Formula	System	Method	Remark	Result
amorphous oxide with a metal composition of In:Ga:Zn = 2:1:1	O atom (bonded to 2 In and 1 Zn; 3.70 Å from the defect) at an O vacancy holding two H (charge +2; as one H on metal and a hydroxyl; the missing O was bonded to 3 In and 1 Zn; nearest metals Zn at 1.8 Å, In at 2.1 Å, In at 2.4 Å, In at 2.4 Å and Ga at 3.8 Å)	HSE06 on r²SCAN geometries	such values missed their lab check; a learned potential made the glass	quadrupole coupling C_Q of ¹⁷O 2.95 MHz
amorphous oxide with a metal composition of In:Ga:Zn = 3:2:1	O atom (bonded to 1 In and 2 Ga; 3.74 Å from the defect) at interstitial H (charge +1; as a hydroxyl; nearest metals Ga at 2.4 Å, Zn at 2.5 Å, Ga at 3.1 Å, In at 3.2 Å and Zn at 3.7 Å)	DFT-r2SCAN	such values missed their lab check; a learned potential made the glass	quadrupole coupling C_Q of ¹⁷O 5.33 MHz; field-gradient asymmetry η 0.13
amorphous InGaZnO4 (cooled at 3 K/ps)	O atom (bonded to 2 In and 1 Zn; 2.64 Å from the defect) at interstitial H (charge -1; as H on metal; nearest metals Ga at 1.6 Å, Zn at 2.0 Å, Ga at 2.7 Å, Ga at 2.8 Å and Zn at 3.0 Å)	LAK on r²SCAN geometries	such values missed their lab check; a learned potential made the glass; usually not the lowest form at this charge	quadrupole coupling C_Q of ¹⁷O 4.06 MHz
amorphous oxide with a metal composition of In:Ga:Zn = 1:2:1	O atom (bonded to 2 In and 1 Ga; 2.57 Å from the defect) at an O vacancy holding two H (charge 0; as two H on metals; the missing O was bonded to 1 In, 2 Ga and 1 Zn; nearest metals Ga at 1.8 Å, Ga at 2.1 Å, In at 2.1 Å, Zn at 2.6 Å and Zn at 3.6 Å)	HSE06 on r²SCAN geometries	such values missed their lab check; a learned potential made the glass	quadrupole coupling C_Q of ¹⁷O 5.34 MHz